Calculated properties

WC run on FeMo₄S₈ in F4̄3m, on the lattice of V4FeS8 finished: magnetization M = 0.23 μB/atom
GFN1-xTB (tight binding) run on B₂NP in R3m, +0.75% biaxial strain in the (0001) plane finished: wavenumber of the lowest-lying optical phonon at the Brillouin zone centre (negative if imaginary) = 281.2 cm-1
r²SCAN run on AgCdMnF6 in C2/c finished: magnetization M = 0.45 μB/atom
GFN1-xTB (tight binding) run on Pb₅SSeTe₃ in I4mm finished: volume = 28.1 Å³ per atom